DFT results

substitutional P at the Si site 2.5 Å below the Ni/Si-terminated NiSi(111) surface, axes b < a < c / rev-vdW-DF2 (remark: this method missed its lab check on pure metals) / substitutional impurity formation energy (μ_P set by gaseous PH<sub>3</sub> minus 3/2 H<sub>2</sub>, μ_Si by bulk solid Si) -0.21 eV / impurity segregation energy, E(this site) − E(same site type 4.9 Å deep) -0.05 eV
Al<sub>3</sub>Sc(111) slab with one N atom substituted at the Al site 2.5 Å below its Al/Sc-terminated surface, N relaxes off the site / RPBE on rescaled rev-vdW-DF2 geometries (remark: the same calculation in rev-vdW-DF2 missed its lab check on pure metals) / substitutional impurity formation energy (μ_N set by gaseous NH<sub>3</sub> minus 3/2 H<sub>2</sub>, μ_Al by bulk solid Al) 1.21 eV / impurity segregation energy, E(this site) − E(same site type 4.9 Å deep) -0.09 eV
I in place of one Al atom 2.4 Å below the Al(111) surface, I relaxes off the site / RPBE on rescaled rev-vdW-DF2 geometries (remark: the same calculation in rev-vdW-DF2 missed its lab check on pure metals; in this small cell a structure with slid planes lies lower) / energy to replace one aluminum atom with iodine, referred to gaseous HI less half a molecule of H<sub>2</sub> and to solid aluminum 2.55 eV / impurity segregation energy, E(this site) − E(same site type 4.7 Å deep) -0.36 eV
CoAl(110) slab with one In atom substituted at the Al site 2.1 Å below its Al/Co-terminated surface / BEEF-vdW on rescaled rev-vdW-DF2 geometries (remark: the same calculation in rev-vdW-DF2 missed its lab check on pure metals; run without spin, though it may be magnetic) / substitutional impurity formation energy (μ_In set by gaseous InH<sub>3</sub> minus 3/2 H<sub>2</sub>, μ_Al by bulk solid Al) 0.22 eV / impurity segregation energy, E(this site) − E(same site type 4.1 Å deep) -0.04 eV
substitutional Br impurity at a lattice site 2.2 Å beneath the (0001) surface of Ti / r²SCAN+rVV10 on rescaled rev-vdW-DF2 geometries (remark: the same calculation in rev-vdW-DF2 missed its lab check on pure metals; magnetic, but relaxed without spin) / energy to replace one titanium atom with bromine, referred to gaseous HBr less half a molecule of H<sub>2</sub> and to solid titanium 1.10 eV / impurity segregation energy, E(this site) − E(same site type 4.5 Å deep) 0.11 eV
Ag_Si defect at a site 4.2 Å beneath the Ru/Si-terminated (110) surface of CsCl-structured RuSi / r²SCAN+rVV10 on rescaled rev-vdW-DF2 geometries (remark: the same calculation in rev-vdW-DF2 missed its lab check on pure metals) / formation energy of substitutional Ag on the Si site (referenced to the elemental solids) 3.09 eV
O_Si in CoSi<sub>2</sub>(111) (Si termination, depth 4.5 Å), O relaxes off the site / BEEF-vdW on rescaled rev-vdW-DF2 geometries (remark: the same calculation in rev-vdW-DF2 missed its lab check on pure metals; the thin clean slab is slightly more stable with its upper planes slid; in this small cell a structure with slid planes lies lower) / substitutional formation energy E<sub>f</sub> (μ_O from gaseous H<sub>2</sub>O minus H<sub>2</sub>, μ_Si from bulk solid Si) 2.76 eV
Mo in place of one Ru atom 0.7 Å below the Ru(10-10) surface / RPBE on rescaled rev-vdW-DF2 geometries (remark: the same calculation in rev-vdW-DF2 missed its lab check on pure metals) / formation energy of substitutional Mo on the Ru site (referenced to the elemental solids) -0.42 eV / impurity segregation energy, E(this site) − E(same site type 4.6 Å deep) -0.17 eV
single W-for-Ta substitution 4.2 Å under the terminating Si plane of TaSi<sub>2</sub>(10-12) / BEEF-vdW on rescaled rev-vdW-DF2 geometries (remark: the same calculation in rev-vdW-DF2 missed its lab check on pure metals) / formation energy of substitutional W on the Ta site (referenced to the elemental solids) 0.58 eV
Hf in place of one Al atom 5.3 Å below the Al-terminated Al3Ta(110) surface / RPBE on rescaled rev-vdW-DF2 geometries (remark: the same calculation in rev-vdW-DF2 missed its lab check on pure metals) / formation energy of substitutional Hf on the Al site (referenced to the elemental solids) 1.21 eV
Si-terminated (112) slab of tetragonal MoSi<sub>2</sub> with S substituted at one Si site 4.4 Å below the surface / RPBE on rescaled rev-vdW-DF2 geometries (remark: the same calculation in rev-vdW-DF2 missed its lab check on pure metals) / substitutional formation energy E<sub>f</sub> (μ_S from gaseous H<sub>2</sub>S minus H<sub>2</sub>, μ_Si from bulk solid Si) 1.44 eV
substitutional Ta at the Ir site 0.3 Å below the Al/Ir-terminated IrAl(110) surface / r²SCAN+rVV10 on rescaled rev-vdW-DF2 geometries (remark: the same calculation in rev-vdW-DF2 missed its lab check on pure metals) / formation energy of substitutional Ta on the Ir site (referenced to the elemental solids) 1.42 eV / impurity segregation energy, E(this site) − E(same site type 4.4 Å deep) -1.83 eV
one tin atom incorporated on the aluminum sublattice in the outermost plane of the aluminum-terminated (100) face of RuAl / BEEF-vdW on rescaled rev-vdW-DF2 geometries (remark: the same calculation in rev-vdW-DF2 missed its lab check on pure metals) / substitutional energy of Sn at the Al site (reference states: crystalline α-Sn and Al) 0.41 eV / impurity segregation energy, E(this site) − E(same site type 5.8 Å deep) -0.99 eV
substitutional B impurity at a lattice site 3.7 Å beneath the (100) surface of Rh, B relaxes off the site / BEEF-vdW on rescaled rev-vdW-DF2 geometries (remark: the same calculation in rev-vdW-DF2 missed its lab check on pure metals) / substitutional impurity formation energy (μ_B set by gaseous BH<sub>3</sub> minus 3/2 H<sub>2</sub>, μ_Rh by bulk solid Rh) 0.33 eV
Al in place of one Ni atom in the top plane of the Ni-terminated δ-Ni2Si(100) surface, axes b < a < c / BEEF-vdW on rescaled rev-vdW-DF2 geometries (remark: the same calculation in rev-vdW-DF2 missed its lab check on pure metals; the clean slab may be magnetic) / reaction energy for substituting Al for Ni, consuming solid Al and forming ferromagnetic solid Ni -0.19 eV
Ag_Si in IrSi(011) (Si termination, depth 4.5 Å), axes b < a < c / r²SCAN+rVV10 on rescaled rev-vdW-DF2 geometries (remark: the same calculation in rev-vdW-DF2 missed its lab check on pure metals; a whole plane shifted sideways, so it may depend on the slab's size) / formation energy of substitutional Ag on the Si site (referenced to the elemental solids) 3.87 eV
B in place of one Rh atom 4.3 Å below the Al/Rh-terminated RhAl(110) surface / RPBE on rescaled rev-vdW-DF2 geometries (remark: the same calculation in rev-vdW-DF2 missed its lab check on pure metals) / substitutional impurity formation energy (μ_B set by gaseous BH<sub>3</sub> minus 3/2 H<sub>2</sub>, μ_Rh by bulk solid Rh) 3.63 eV
Ge in place of one Mo atom 4.1 Å below the Si-terminated Mo3Si(110) surface / r²SCAN+rVV10 on rescaled rev-vdW-DF2 geometries (remark: the same calculation in rev-vdW-DF2 missed its lab check on pure metals) / formation energy of substitutional Ge on the Mo site (referenced to the elemental solids) 1.82 eV
NiAl(110) slab with one Cu atom substituted at the Al site 2.1 Å below its Al/Ni-terminated surface / RPBE on rescaled rev-vdW-DF2 geometries (remark: the same calculation in rev-vdW-DF2 missed its lab check on pure metals) / formation energy of substitutional Cu on the Al site (referenced to the elemental solids) 1.21 eV / impurity segregation energy, E(this site) − E(same site type 4.2 Å deep) 0.16 eV
TiSi(210) slab with one O atom substituted at the Si site 5.0 Å below its Si/Ti-terminated surface, axes b < c < a / r²SCAN+rVV10 on rescaled rev-vdW-DF2 geometries (remark: the same calculation in rev-vdW-DF2 missed its lab check on pure metals) / substitutional formation energy E<sub>f</sub> (μ_O from gaseous H<sub>2</sub>O minus H<sub>2</sub>, μ_Si from bulk solid Si) 0.59 eV
single O-for-Zr substitution 4.6 Å under the terminating Si plane of ZrSi<sub>2</sub>(021), axes c < a < b, O relaxes off the site / r²SCAN+rVV10 on rescaled rev-vdW-DF2 geometries (remark: the same calculation in rev-vdW-DF2 missed its lab check on pure metals) / substitutional formation energy E<sub>f</sub> (μ_O from gaseous H<sub>2</sub>O minus H<sub>2</sub>, μ_Zr from bulk solid Zr) 4.43 eV
W in place of one Ti atom in the top plane of the Si/Ti-terminated C54-TiSi2(131) surface, axes a < b < c / rev-vdW-DF2 (remark: this method missed its lab check on pure metals) / formation energy of substitutional W on the Ti site (referenced to the elemental solids) 1.24 eV / impurity segregation energy, E(this site) − E(same site type 4.6 Å deep) 0.61 eV
In_Ir in the first atomic plane of stepped Ir(211) / r²SCAN+rVV10 on rescaled rev-vdW-DF2 geometries (remark: the same calculation in rev-vdW-DF2 missed its lab check on pure metals) / substitutional impurity formation energy (μ_In set by gaseous InH<sub>3</sub> minus 3/2 H<sub>2</sub>, μ_Ir by bulk solid Ir) -4.19 eV / impurity segregation energy, E(this site) − E(same site type 4.6 Å deep) -2.75 eV
single W-for-Rh substitution 0.5 Å deep in Si-terminated RhSi(011) (MnP prototype), axes b < a < c / r²SCAN+rVV10 on rescaled rev-vdW-DF2 geometries (remark: the same calculation in rev-vdW-DF2 missed its lab check on pure metals) / formation energy of substitutional W on the Rh site (referenced to the elemental solids) 3.01 eV / impurity segregation energy, E(this site) − E(same site type 3.3 Å deep) 0.40 eV
Sn-doped stepped Mo(321) (one dopant atom on the Mo site 0.7 Å below the surface) / r²SCAN+rVV10 on rescaled rev-vdW-DF2 geometries (remark: the same calculation in rev-vdW-DF2 missed its lab check on pure metals; run without spin, though it may be magnetic) / substitutional energy of Sn at the Mo site (reference states: crystalline α-Sn and Mo) -1.58 eV / impurity segregation energy, E(this site) − E(same site type 4.0 Å deep) -2.19 eV
Mg in place of one Cu atom 2.1 Å below the Cu(111) surface / r²SCAN+rVV10 on rescaled rev-vdW-DF2 geometries (remark: the same calculation in rev-vdW-DF2 missed its lab check on pure metals) / formation energy of substitutional Mg on the Cu site (referenced to the elemental solids) 0.05 eV / impurity segregation energy, E(this site) − E(same site type 4.1 Å deep) -0.04 eV
Ag in place of one Pd atom in the top plane of the Pd(100) surface / rev-vdW-DF2 (remark: this method missed its lab check on pure metals) / formation energy of substitutional Ag on the Pd site (referenced to the elemental solids) -0.40 eV / impurity segregation energy, E(this site) − E(same site type 3.9 Å deep) -0.39 eV
B in place of one Nb atom 4.6 Å below the Nb(110) surface / BEEF-vdW on rescaled rev-vdW-DF2 geometries (remark: the same calculation in rev-vdW-DF2 missed its lab check on pure metals) / substitutional impurity formation energy (μ_B set by gaseous BH<sub>3</sub> minus 3/2 H<sub>2</sub>, μ_Nb by bulk solid Nb) 0.45 eV
substitutional C impurity at a lattice site 4.6 Å beneath the (100) surface of W, C relaxes off the site / r²SCAN+rVV10 on rescaled rev-vdW-DF2 geometries (remark: the same calculation in rev-vdW-DF2 missed its lab check on pure metals) / substitution energy of C for W (C referenced to gas-phase CH<sub>4</sub> minus 2 H<sub>2</sub>, W to solid W) 4.62 eV
O in place of one N atom 0.8 Å below the N-terminated ε-TaN(10-11) surface / RPBE on rescaled rev-vdW-DF2 geometries (remark: the same calculation in rev-vdW-DF2 missed its lab check on pure metals) / substitution energy (O taken from gaseous H2O minus H2, N returned to gaseous NH3 minus 3/2 H2) -0.24 eV / impurity segregation energy, E(this site) − E(same site type 4.8 Å deep) -0.81 eV
C in place of one Co atom in the top plane of the ferromagnetic Co(0001) surface, C relaxes off the site / r²SCAN+rVV10 on rescaled rev-vdW-DF2 geometries (remark: the same calculation in rev-vdW-DF2 missed its lab check on pure metals) / substitution energy with C referenced to gas-phase CH<sub>4</sub> minus 2 H<sub>2</sub> and Co to ferromagnetic bulk Co 3.34 eV / impurity segregation energy, E(this site) − E(same site type 4.0 Å deep) -0.73 eV